DFT results

Y2ZnGe (space group C2/m, No. 12) by DFT-r2SCAN → cell volume per atom 22 Å³/atom
Hf2NbVN4 (space group Cm, No. 8) by PET-OMat-S (machine-learned potential) → cell volume per atom 11 Å³/atom